Calculated properties

ZrTiSnS6 [R3, no. 146], +1% equibiaxial strain in (0001)
functional: HSE06+D3
computed energy band gap: 1.19 eV

Zn2AgGaSe4 [Amm2, no. 38]
functional: PBEsol
E_form: -0.46 eV atom⁻¹

NbCo4B2 [Cmmm], no spin
functional: PBEsol
DOS near EF (about ±0.2 eV): 1.256 states/eV per atom
energy relative to the ferromagnetically initialized state: 11.07 meV per Co atom

CaFeOTe [P21/m], +2% biaxial strain in the (001) plane
functional: SCAN
max. atomic spin moment ms: 3.409 Bohr magnetons